| crystal | space group | case | functional | remark | result |
|---|---|---|---|---|---|
| Mg<sub>4</sub>La<sub>2</sub>AuAg | Amm2 | biaxially strained by +1.2% in the (010) plane | r²SCAN | - | lattice constant a 8.247 Å; lattice constant b 13.68 Å; lattice constant c 10.70 Å; density 5.613 g/cm³; mean distance to the nearest neighbour 2.886 Å; shortest distance from Ag to its first shell of neighbours 2.822 Å |
| C<sub>10</sub>H<sub>24</sub>N<sub>2</sub>NiO<sub>6</sub> | C2 | at p = 2 GPa | TASK | - | magnetic moment 0.05 μB/atom |
| VO2 | Pbcn | - | r²SCAN+SOC | - | density of states within about 0.4 eV of the Fermi level 0.338 states/eV per atom; largest spin moment on one atom 1.141 μB; largest orbital moment on one atom, in size 0.028 μB |
| FeCo<sub>3</sub>Ni<sub>4</sub> | Immm | - | vdW-DF2 | doubtful: it includes the strain energy of another functional's geometry | formation energy 0.04 eV/atom |